First-principles data

compound	symmetry	theory	mean plasma frequency [eV]
Y5As4Te	Immm, orthorhombic	r2SCAN+rVV10, from the Fermi surface	3.22
NaIr4Sb12	Im-3, cubic	r2SCAN, from the Fermi surface	1.80
Sr2Al	C2/m, monoclinic	r2SCAN, from the Fermi surface	2.19
LiZrS2	R-3m	r2SCAN+rVV10, from the Fermi surface	4.34
MgAu3	P63/mmc	r2SCAN, from the Fermi surface	7.32
Li2CoGa8	P4/mmm	r2SCAN, from the Fermi surface	6.37
Sc4SiN3	P63/mmc, hexagonal	r2SCAN, from the Fermi surface	3.36
Zr4In2N	I41/amd, tetragonal	r2SCAN, from the Fermi surface	1.90
Nb2GaC MAX phase	P63/mmc, hexagonal	r2SCAN, from the Fermi surface	4.52
ScZrPt6	P4/mmm	r2SCAN, from the Fermi surface	3.49
Cu3Sb	Fm-3m, cubic	r2SCAN, from the Fermi surface	4.79